First-principles data

ωB97M-V//r2SCAN+rVV10 gives the etch step (*O)2SiF2 + Cl2(g) → (*O)SiClF2 + *OCl (Cl2 breaking the Si-O back bond) on a-SiO2 with an areal fluorine density of 4.1×10¹⁴ cm⁻² (initial Si site coordination: 2 F at 1.56/1.58 Å + 2 O at 1.60/1.61 Å, A_cell = 1.45 nm²) (remark: r2SCAN+rVV10 missed its lab check on barriers; a lower path may exist; one patch of a glass that a learned potential made; one site of one small amorphous model; the surface is metastable, as it has a lower form) a ΔE‡ relative to the adsorbed state of 3.55 eV, an energy of the transition state relative to the isolated reactants of 3.17 eV, a reverse reaction barrier of 1.79 eV and an overall barrier (largest rise from any state to a later one) of 3.55 eV.